compound, system, experiment, method, calculated smallest direct gap [eV]
beta-magnesium chloride, "sheet, 3 ML", bulk MgCl2 (R-3m): band gap = 9.2 eV, PBE0, 7.749